r2SCAN meta-GGA gives interstitial B at the tetragonal MoSi2(110)/Ru(0001) coincidence interface (7:19 surface-cell matching with a 4.2° twist, ruthenium strained in plane by 1.6% and 1.3%, one interstitial solute per 1.24 nm² at its most stable site) (remark: not checked against measurements; an idealized interface, with no sites tried inside the Ru) a segregation energy from an interstitial site in bulk MoSi2 (negative if bound) of -1.75 eV.